Calculated properties

crystal	symmetry	theory	volume [Å³ per atom]
barium titanium nitride Ba₁₅Ti₁₆N₃₂	P4mm, No. 99	r²SCAN	16.1